First-principles data

crystal & space group & expt. & theory & result \\
\hline
Mn2SiS4 olivine & - & Mn2SiS4 (phase not stated): density = 3.17 g/cm³ (orthorhombic, X-ray density) & DFT (r2SCAN) & theoretical density 3.21 g cm⁻³; energy relative to competing phases -6 meV/atom; cohesive energy per atom 4.24 eV atom⁻¹ \\
hexagonal UIrSn & P-62m, no. 189 & - & r²SCAN+rVV10 & site magnetic moment (max.) 2.23 μ_B; spontaneous magnetization 0.00 T; absolute spin polarisation at the Fermi level 0.00 %; min(E_non-FM) − EFM -6 meV per magnetic atom \\
rhombohedral Ca5Al9 & R-3m, no. 166 & - & DFT (r2SCAN) & atomic volume 22.5 A^3/atom \\
orthorhombic Mg2CdS3 & Fdd2, no. 43 & - & r²SCAN+rVV10 & atomic volume 23.2 A^3/atom \\